First-principles data

a-InGaO (In:Ga = 1:1), In atom (bonded to 5 O; 3.78 Å from the defect) at interstitial H (charge +1; as a hydroxyl; nearest metals Ga at 2.5 Å, In at 2.6 Å, In at 2.9 Å, Ga at 3.1 Å and Ga at 3.2 Å) by HSE06 on r2SCAN geometries (remark: such values missed their lab check, which had only other elements; a learned potential made the glass) → ¹¹⁵In nuclear quadrupole coupling constant (C_Q) -148 MHz
polar o-phase (Pca21) ZrO2 (101) film with 8 layers of metal ions and vacuum on both sides, clean slab at +3% equibiaxial strain, polar axis along [001] by r2SCAN+rVV10 (remark: not checked against measurements; includes the effect of the field from its faces' net charge; it may have no barrier to the lower form; only metastable) → ΔE above the lowest-energy configuration found for the same film 35 meV per cation